Computed values

compound	functional	result
Pm-3m LuMg (100)/P-6m2 WC (10-10) interface, lattice match 2	r²SCAN+rVV10	work of separation 3.95 J m⁻²; shortest interfacial contact distance 2.19 Å; junction contact potential -2.27 eV
P42/mnm SnO2 (101)/P42/mnm TiO2 (101) interface, lattice match 3	r²SCAN+rVV10	work of separation 3.31 J m⁻²; shortest interfacial contact distance 1.97 Å; interface dipole potential 0.727 eV